[r²SCAN] Ag₈Zn₂Ga in C2/m, (110) surface plane, 7.8 Å film: avg. NN distance r_NN = 2.637 Å, film thickness measured between the outermost atomic centers = 7.276 Å, shortest interatomic distance d_min = 2.590 Å
[PET-MAD-S 1.6 (machine-learned potential)] ZnTe in P4₂/mnm, (100) surface plane, 14.8 Å film: surface energy γ = 0.21 J/m^2 [expt.: ZnTe (F-43m): surface energy = 0.56 J/m² ((110) face, fracture energy, fracture experiments)]